When ZrGe3S2Se6 (P1) is calculated with r2SCAN+D3(BJ) (remark: doubtful: it includes the strain energy of another functional's geometry), the energy of mixing from Zr2SSe3 and Ge2SSe3 in the P-1 structure is 65.66 meV/atom.